Formula; Symmetry; Case; Functional; Result; experiment
vanadium niobium oxide (VNbO4); Pmma; -; PBEsol; atomic volume 17.6 Å^3/atom; -
SiC2; P-3m1; (11-20) surface, 7.3 Å film; WC; calculated VBM–CBM gap 0.00 eV; -
InGaSeTe; R3m; sheet, 2 layers; r2SCAN+D3(BJ); "mean nearest-neighbour (NN) spacing 2.634 Å; thickness excluding van der Waals radii 13.64 Å; average interlayer spacing 8.499 Å"; -
L10 FePd; -; under +1.2% of biaxial strain in the (001) plane; PBE; "cell parameter a 2.741 Å; lattice constant c 3.725 Å"; unstrained FePd (L1_0, P4/mmm): a = 2.73, c = 3.73 Å (small primitive tetragonal cell)